formula, case, method, remark, result
an O vacancy near the interface of amorphous Y2O3 on amorphous SiO2, "2.7 Å into the amorphous Y2O3 from interface 1, at a site bonded to 4 Y, Fermi level at the VBM of amorphous Y2O3, against O2 molecules", HSE06, one site in one model; not converged with the cell's size; not checked against measurements, defect formation energy E_f for q = -2 15.71 eV
carbon at an interstitial site near the interface of nitrided SiO2 with the polar basal faces of 4H-SiC, "5.4 Å into the 4H-SiC from interface 2, the C face, (000-1), of 4H-SiC against nitrided SiO2, bonded to 1 C + 2 Si at charge +2, bonded to 4 Si at charge -2, Fermi level at the VBM of 4H-SiC, against graphite", HSE06, one site in one model; the defect moves or rebonds away from this site; its depth differs with its charge; not checked against measurements, defect formation energy E_f for q = -2 12.10 eV
HCO adsorbed on Rh(211) precovered with 1.7 (MeCp) per nm², 1.78 nm² cell, r2SCAN+rVV10//rev-vdW-DF2, the same calculation in rev-vdW-DF2 missed its lab check on clean surfaces; the layer rearranges into a lower form than its reference; the slab's lower magnetic state isn't used, "formation energy referenced to gas-phase CH4, H2O and H2 1.08 eV"
adsorbed AlH(CH3) on Me-amd-precovered (3.0 nm⁻²) Al/Ni-terminated NiAl(110), "1.64 nm² cell, Me-amd: N,N'-dimethylacetamidinate", optB88-vdW//rev-vdW-DF2, the same calculation in rev-vdW-DF2 missed its lab check on clean surfaces, formation energy relative to Al(s) and CH4(g) -0.51 eV
interstitial oxygen in amorphous indium zinc oxide (In:Zn = 1:1), "site where the defect resides as a peroxide in charge state 0, first O coordinated by Zn (1.96, 2.09 Å), second O by Zn (2.06 Å) and In (2.13 Å), Fermi level at the conduction band minimum, relative to ½O2", HSE06, "a learned potential made the glass; not checked against measurements, and a related check on crystals missed; one site in one model", E^f (q = 0) 0.93 eV; E^f (q = -2) -0.04 eV
SiH3SiH2 on the Si-terminated (110) surface of Mo3Si precovered with 14.8 F/nm², 1.35 nm² surface supercell, optB88-vdW//rev-vdW-DF2, "the same calculation in rev-vdW-DF2 missed its lab check on clean surfaces; the surface itself rearranges; the layer rearranges into a higher form than its reference, and a lower one may exist; the layer has a lower arrangement that the search missed; may include a further rebuilding of the surface", "formation energy (reference species: SiH4(g), H2(g)) -0.22 eV"
self-trapped holes (a peroxide at charge +2) in amorphous Ga-Zn oxide (Ga:Zn = 1:5), "on atoms within a few Å of an O site at the valence band maximum (originally O–Ga 1.89 Å, O–Zn 2.02 Å, O–Zn 2.08 Å, O–Zn 2.16 Å), in the n-type limit (EF = CBM), versus the perfect film", DD-PBE0, "a learned potential made the glass; not checked against measurements, and a related check on crystals missed; one site in one model", E^f (q = +2) 3.88 eV
CCHCHCO(ads) on Pt(111), -, r2SCAN+rVV10//rev-vdW-DF2, the same calculation in rev-vdW-DF2 missed its lab check, "formation energy referenced to gas-phase CH4, H2O and H2 5.15 eV"
H interstitial near the amorphous La2O3/amorphous SiO2 interface, "in a-La2O3 1.6 Å from interface 1, nearest neighbours 1 La + 1 O when q = +1, 3 La when q = -1, EF set at the a-La2O3 valence-band edge, reference H2 molecules", HSE06, one site in one model; its depth differs with its charge; not checked against measurements, defect formation energy E_f for q = +1 -3.00 eV
SiOC(CH3)(CHC(CH3)(O)) adsorbed on Ir(100), -, RPBE//rev-vdW-DF2, the same calculation in rev-vdW-DF2 missed its lab check, "formation energy referenced to gas-phase CH4, H2O, SiH4 and H2 4.03 eV"
SiF3 on the Si-terminated (10-12) surface of TaSi2 precovered with 3.9 Cl/nm², 1.53 nm² surface supercell, rev-vdW-DF2, this method missed its lab check on clean surfaces, "formation energy referenced to gas-phase HF, SiH4 and H2 -4.38 eV; change in adsorbate binding energy from the clean surface (positive = weakened, negative = strengthened) 0.08 eV"
H_i in amorphous InGaZnO4 generated with a cooling rate of 3 K/ps, "mean of 3 sites, hydroxyl O bonded to 1 In + 1 Ga, EF = E_CBM, relative to ½H2", HSE06, a learned potential made the glass; not checked against measurements, E^f (q = +1) -0.84 eV
Al(CH3CH(CH2)CH3)2* on Al/Ru-terminated RuAl(110), -, optB88-vdW//rev-vdW-DF2, the same calculation in rev-vdW-DF2 missed its lab check, "formation energy relative to Al(s), CH4(g) and H2(g) 2.81 eV"
cyclo[CCCHCHCHCH] adsorbed on Ru/Si-terminated CsCl-type RuSi(110) precovered with 12.3 Si per nm², 0.97 nm² surface supercell, optB88-vdW//rev-vdW-DF2, the same calculation in rev-vdW-DF2 missed its lab check on clean surfaces, "formation energy (reference species: CH4(g), H2(g)) 6.04 eV; change in adsorbate binding energy from the clean surface (positive = weakened, negative = strengthened) -0.87 eV"
atomic Al adsorbed on Ru(0001) precovered with 13.2 Al per nm², 1.59 nm² cell, r2SCAN+rVV10//rev-vdW-DF2, the same calculation in rev-vdW-DF2 missed its lab check on clean surfaces; the surface itself rearranges; the search may have missed a lower arrangement of the layer, formation energy referenced to solid Al -0.97 eV
AlCl4 adsorbed on Al-terminated Ni2Al3(10-11), -, RPBE//rev-vdW-DF2, "the same calculation in rev-vdW-DF2 missed its lab check; some starts fell apart, so it may be short-lived", "formation energy relative to Al(s), HCl(g) and H2(g) -5.54 eV"
an O vacancy near the interface of HfO2/SiO2 on Si(110), "1.9 Å into the amorphous SiO2 from interface 1, the upper (110) face of Si against SiO2, at a site bonded to 2 Si, Fermi level at the VBM of Si, against O2 molecules", r2SCAN, one site in one model; not checked against measurements, defect formation energy E_f for q = 0 5.07 eV
H_i near the Al2O3/In0.5Ga0.5As(110) interface, "8.0 Å into the In0.5Ga0.5As from interface 2, the lower (110) face of In0.5Ga0.5As against Al2O3, bonded to 1 As at charge +1, bonded to 1 Ga at charge -1, Fermi level at the VBM of In0.5Ga0.5As, against H2 molecules", HISS, one site in one model; not checked against measurements, defect formation energy E_f for q = +1 0.55 eV; defect formation energy E_f for q = 0 1.80 eV; defect formation energy E_f for q = -1 2.37 eV
F dopant at the O site of amorphous Ga-Zn-O with cation ratio Ga:Zn = 2:1, "at an O site with original bond lengths of 1.81 and 1.88 Å (Ga–O) and 1.99 Å (Zn–O), EF at the CBM, relative to ½F2 and ½O2", HISS, a learned potential made the glass; not checked against measurements; one site in one model; includes a lasting rearrangement of the glass, E^f (q = +1) 0.30 eV
"atomic H on the (110) facet of CoAl terminated by both Al and Co, precovered with 6.6 Al(CH3) per square nanometre", 0.91 nm² surface supercell, optB88-vdW//rev-vdW-DF2, the same calculation in rev-vdW-DF2 missed its lab check on clean surfaces, "E_form (ref. H2(g)) -0.40 eV; change in adsorbate binding energy from the clean surface (positive = weakened, negative = strengthened) 0.28 eV"
Cu(CH3CH(CH3)NC(CH2)NCH(CH3)CH3) adsorbed on Al/Cu-terminated η2-CuAl(001) (axes b < c < a), -, rev-vdW-DF2, this method missed its lab check, formation energy w.r.t. Cu(s) + CH4(g) + NH3(g) + H2(g) 5.64 eV
adsorbate cyclo[C(CH2CH3)(SiH2)CHCHCHCH] on a CoSi2(110) slab with Co and Si both in the terminating layer, -, RPBE//rev-vdW-DF2, the same calculation in rev-vdW-DF2 missed its lab check, "formation energy referenced to gas-phase CH4, SiH4 and H2 7.85 eV"
an O vacancy near the interface of Al2SiO5 on GaN(0001), "4.0 Å into the amorphous Al2SiO5 from interface 1, the Ga face, (0001), of GaN against Al2SiO5, at a site bonded to 2 Al + 1 Si, Fermi level at the VBM of GaN, against O2 molecules", HISS, one site in one model; a nearby site is lower; a lower state of another sort isn't counted; includes a wider rearrangement of the stack; a lower structure may be missing; not checked against measurements, defect formation energy E_f for q = +2 -0.07 eV
SiHCl2 adsorbed on Si-terminated MnP-type RhSi(011) (axes b < a < c) precovered with 4.4 PF3 per nm², 1.58 nm² surface supercell, RPBE//rev-vdW-DF2, the same calculation in rev-vdW-DF2 missed its lab check on clean surfaces, "formation energy referenced to gas-phase HCl, SiH4 and H2 0.07 eV"
"SiCl3* on PF3-precovered Ni-terminated δ-Ni2Si(100) (cell axes ordered b < a < c, 2.9 PF3 per nm²)", 1.05 nm² surface supercell, optB88-vdW//rev-vdW-DF2, the same calculation in rev-vdW-DF2 missed its lab check on clean surfaces, "formation energy referenced to gas-phase HCl, SiH4 and H2 -4.02 eV; change in adsorbate binding energy from the clean surface (positive = weakened, negative = strengthened) 0.02 eV"
a Si vacancy near the interface of Al2O3 on Si(001), "8.6 Å into the Si from interface 2, the lower (001) face of Si against Al2O3, at a site bonded to 4 Si, Fermi level at the VBM of Si, against Si", r2SCAN, one site in one model; not checked against measurements, defect formation energy E_f for q = +1 3.99 eV; defect formation energy E_f for q = -1 4.52 eV
O interstitial near the amorphous Al2O3/amorphous SiO2 interface, "0.5 Å into the amorphous Al2O3 from interface 2, bonded to 1 O + 1 Si at charge +1, bonded to 1 Al + 1 Si at charge -2, Fermi level at the VBM of amorphous Al2O3, against O2 molecules", r2SCAN, one site in one model; the defect moves or rebonds away from this site; not checked against measurements, defect formation energy E_f for q = -1 1.83 eV; defect formation energy E_f for q = -2 3.24 eV
NiCl adsorbed on Si-terminated NiSi2(111) with 15.6 × 10¹⁴ atoms/cm² of predeposited Si, 1.15 nm² surface supercell, optB88-vdW//rev-vdW-DF2, the same calculation in rev-vdW-DF2 missed its lab check on clean surfaces; an adsorbed state may be short-lived, "formation energy relative to Ni(s), HCl(g) and H2(g) -0.99 eV; change in adsorbate binding energy from the clean surface (positive = weakened, negative = strengthened) 0.37 eV"
aluminum substituting for hafnium near the interface of amorphous HfO2 on amorphous SiO2, "0.2 Å into the amorphous HfO2 from interface 2, at a site bonded to 7 O, Fermi level at the VBM of amorphous HfO2, against fcc Al and hcp Hf", HSE06, one site in one model; not converged with the cell's size; a hybrid's energy for a metal is a doubtful reference; not checked against measurements, defect formation energy E_f for q = 0 4.26 eV; defect formation energy E_f for q = -1 5.07 eV
V_Ga near the interface of pseudomorphic In0.5Ga0.5As on InP(001), "2.3 Å into the In0.5Ga0.5As from interface 1, at a site bonded to 4 As, Fermi level at the VBM of In0.5Ga0.5As, against α-Ga", HSE06, one site in one model; the defect moves or rebonds away from this site; a hybrid's energy for a metal is a doubtful reference; not checked against measurements, defect formation energy E_f for q = +3 3.06 eV; defect formation energy E_f for q = +2 3.23 eV
O interstitial near the amorphous HfO2/amorphous InGaZnO4 interface, "1.6 Å into the amorphous InGaZnO4 from interface 1, bonded to 1 In + 1 O + 1 Zn at charge 0, bonded to 1 Hf + 1 In + 1 Zn at charge -2, Fermi level at the VBM of amorphous InGaZnO4, against O2 molecules", r2SCAN, one site in one model; includes a wider rearrangement of the stack; not converged with the cell's size; not checked against measurements, defect formation energy E_f for q = -2 2.58 eV
indium substituting for hafnium near the interface of amorphous HfO2 on amorphous In2O3, "in a-HfO2 at 2.2 Å from interface 1, site with 6 bonds to O, EF set at the a-In2O3 valence-band edge, against tetragonal In and hcp Hf phases", HSE06, one site in one model; a hybrid's energy for a metal is a doubtful reference; not checked against measurements, defect formation energy E_f for q = +1 5.52 eV; defect formation energy E_f for q = 0 7.42 eV; defect formation energy E_f for q = -1 8.50 eV